Formula; Case; Functional; r(Cd-Cl) [Å]
gaseous CdCl⁻; singlet, anion of: cadmium monochloride; ωB97X-D3(BJ); 2.685